SrCaHf2Sb4 [P2/m] / hybrid DFT (HSE06) / computed VBM–CBM gap 0.0 eV